First-principles data

Nb2V4ZnAl in P4/mmm, metal: Al, role: anode
functional: DFT (r2SCAN)
mean voltage with Al down to 0.05 V: 0.15 V
capacity for Al down to 0.05 V: 2836 mAh/g
change of volume with Al down to 0.05 V: 202 %